DFT results

Within r²SCANh, LaEuSbTe (P4/mmm) (remark: the magnetic order is undecided) is found to have a net magnetic moment μ of 0.00 Bohr magnetons per atom. Within r²SCAN, a (0001) slab of W2N (P63/mmc, no. 194) is found to have a surface energy per unit area of 2.47 J/m2.